Computed values

r²SCAN+U gives manganese(II) arsenate (space group P2_1/c, monoclinic) a F_vib(50 K) of 68 meV atom⁻¹, a F_vib(100 K) of 66 meV atom⁻¹, a F_vib(200 K) of 56 meV atom⁻¹, a F_vib(298 K) of 38 meV atom⁻¹, a F_vib(600 K) of -53 meV atom⁻¹ and a F_vib(1000 K) of -228 meV atom⁻¹.
r²SCAN+rVV10 gives Ga2TeSe4 (space group I4/m, tetragonal) a F_vib(50 K) of 26 meV atom⁻¹, a F_vib(100 K) of 21 meV atom⁻¹, a F_vib(200 K) of -2 meV atom⁻¹, a F_vib(298 K) of -36 meV atom⁻¹, a F_vib(600 K) of -183 meV atom⁻¹ and a F_vib(1000 K) of -439 meV atom⁻¹.
r²SCAN+rVV10 predicts that MgTe (space group P63/m) has a F_vib(50 K) of 27 meV atom⁻¹, a F_vib(100 K) of 21 meV atom⁻¹, a F_vib(200 K) of -4 meV atom⁻¹, a F_vib(298 K) of -40 meV atom⁻¹, a F_vib(600 K) of -192 meV atom⁻¹ and a F_vib(1000 K) of -453 meV atom⁻¹.
DFT-r2SCAN gives raspite (lead tungstate) (space group P2_1/c, monoclinic) a F_vib(50 K) of 62 meV atom⁻¹, a F_vib(100 K) of 58 meV atom⁻¹, a F_vib(200 K) of 44 meV atom⁻¹, a F_vib(298 K) of 21 meV atom⁻¹, a F_vib(600 K) of -84 meV atom⁻¹ and a F_vib(1000 K) of -279 meV atom⁻¹.
DFT-r2SCAN predicts that Rb(HF)(H2PO4) (space group Pna21) has a F_vib(50 K) of 138 meV atom⁻¹, a F_vib(100 K) of 135 meV atom⁻¹, a F_vib(200 K) of 122 meV atom⁻¹, a F_vib(298 K) of 105 meV atom⁻¹, a F_vib(600 K) of 24 meV atom⁻¹ and a F_vib(1000 K) of -128 meV atom⁻¹.
DFT-r2SCAN gives WPt2 (space group Immm, orthorhombic) a F_vib(50 K) of 24 meV atom⁻¹, a F_vib(100 K) of 20 meV atom⁻¹, a F_vib(200 K) of -2 meV atom⁻¹, a F_vib(298 K) of -35 meV atom⁻¹, a F_vib(600 K) of -182 meV atom⁻¹ and a F_vib(1000 K) of -436 meV atom⁻¹.
DFT-r2SCAN predicts that CoSn (space group P6/mmm, hexagonal) has a F_vib(50 K) of 29 meV atom⁻¹, a F_vib(100 K) of 26 meV atom⁻¹, a F_vib(200 K) of 6 meV atom⁻¹, a F_vib(298 K) of -24 meV atom⁻¹, a F_vib(600 K) of -160 meV atom⁻¹ and a F_vib(1000 K) of -400 meV atom⁻¹.
DFT-r2SCAN predicts that Sr2AlO3F (space group P4/nmm, tetragonal) has a F_vib(50 K) of 59 meV atom⁻¹, a F_vib(100 K) of 58 meV atom⁻¹, a F_vib(200 K) of 48 meV atom⁻¹, a F_vib(298 K) of 30 meV atom⁻¹, a F_vib(600 K) of -63 meV atom⁻¹ and a F_vib(1000 K) of -242 meV atom⁻¹.
r²SCAN+U gives Rb2LiFeF6 (space group Fm-3m, cubic) a F_vib(50 K) of 42 meV atom⁻¹, a F_vib(100 K) of 40 meV atom⁻¹, a F_vib(200 K) of 25 meV atom⁻¹, a F_vib(298 K) of 1 meV atom⁻¹, a F_vib(600 K) of -115 meV atom⁻¹ and a F_vib(1000 K) of -326 meV atom⁻¹.
DFT-r2SCAN gives Er2Cu(SO4)2(TeO3)2 (space group P-1) a F_vib(50 K) of 79 meV atom⁻¹, a F_vib(100 K) of 77 meV atom⁻¹, a F_vib(200 K) of 67 meV atom⁻¹, a F_vib(298 K) of 50 meV atom⁻¹, a F_vib(600 K) of -36 meV atom⁻¹ and a F_vib(1000 K) of -203 meV atom⁻¹.
DFT-r2SCAN predicts that SmVO4 (space group I41/a) has a F_vib(50 K) of 71 meV atom⁻¹, a F_vib(100 K) of 69 meV atom⁻¹, a F_vib(200 K) of 60 meV atom⁻¹, a F_vib(298 K) of 44 meV atom⁻¹, a F_vib(600 K) of -42 meV atom⁻¹ and a F_vib(1000 K) of -210 meV atom⁻¹.
DFT-r2SCAN predicts that GaTiSbO6 (space group P4_2nm, tetragonal) has a F_vib(50 K) of 74 meV atom⁻¹, a F_vib(100 K) of 73 meV atom⁻¹, a F_vib(200 K) of 67 meV atom⁻¹, a F_vib(298 K) of 54 meV atom⁻¹, a F_vib(600 K) of -21 meV atom⁻¹ and a F_vib(1000 K) of -175 meV atom⁻¹.
r²SCAN+U gives VO2 (space group P4/ncc) a F_vib(50 K) of 76 meV atom⁻¹, a F_vib(100 K) of 75 meV atom⁻¹, a F_vib(200 K) of 69 meV atom⁻¹, a F_vib(298 K) of 55 meV atom⁻¹, a F_vib(600 K) of -19 meV atom⁻¹ and a F_vib(1000 K) of -172 meV atom⁻¹.
DFT-r2SCAN gives TbN (space group Fm-3m) a F_vib(50 K) of 49 meV atom⁻¹, a F_vib(100 K) of 47 meV atom⁻¹, a F_vib(200 K) of 34 meV atom⁻¹, a F_vib(298 K) of 12 meV atom⁻¹, a F_vib(600 K) of -94 meV atom⁻¹ and a F_vib(1000 K) of -292 meV atom⁻¹.
r²SCAN+rVV10 predicts that ferric hypophosphite (space group R-3, rhombohedral) has a F_vib(50 K) of 152 meV atom⁻¹, a F_vib(100 K) of 151 meV atom⁻¹, a F_vib(200 K) of 144 meV atom⁻¹, a F_vib(298 K) of 132 meV atom⁻¹, a F_vib(600 K) of 72 meV atom⁻¹ and a F_vib(1000 K) of -50 meV atom⁻¹.
DFT-r2SCAN predicts that LiSiB6 (space group Cmce, orthorhombic) has a F_vib(50 K) of 113 meV atom⁻¹, a F_vib(100 K) of 113 meV atom⁻¹, a F_vib(200 K) of 111 meV atom⁻¹, a F_vib(298 K) of 105 meV atom⁻¹, a F_vib(600 K) of 59 meV atom⁻¹ and a F_vib(1000 K) of -50 meV atom⁻¹.